Calculated properties

| crystal | symmetry | method | mean plasma energy ħω_p [eV] |
|---|---|---|---|
| HfCl | No. 129 | r2SCAN+D4, from the Fermi surface | 3.41 |
| Ag₃Hg | No. 221 | r2SCAN, from the Fermi surface | 8.19 |
| TiAl₃ | No. 139 | r2SCAN, from the Fermi surface | 3.34 |
| TiNbS₄ | No. 164 | r2SCAN+rVV10, from the Fermi surface | 3.08 |
| BiCu₃S₄ | No. 31 | r2SCAN, from the Fermi surface | 2.14 |
| WAl₄ | No. 8 | r2SCAN, from the Fermi surface | 2.24 |
| Cs₇GaAs₂ | No. 71 | r2SCAN, from the Fermi surface | 1.57 |
| Y₅Co₂Bi | No. 140 | PBEsol, from the Fermi surface | 2.23 |
| YScH | P63/mmc | r2SCAN, from the Fermi surface | 2.73 |
| Hg₂Te | No. 164 | r2SCAN, from the Fermi surface | 5.80 |
| Ge₂AsSe | No. 166 | r2SCAN, from the Fermi surface | 7.34 |
| LiZn₂Ge | No. 225 | r2SCAN, from the Fermi surface | 8.07 |